First-principles data

crystal; functional; remark; E_seg relative to the same defect in bulk RuAl (negative = bound) [eV]
interstitial-mechanism diffusion of N along the Σ3 (112)/[1-10] symmetric tilt grain boundary of RuAl (CsCl type); r²SCAN; not checked against measurements; -1.01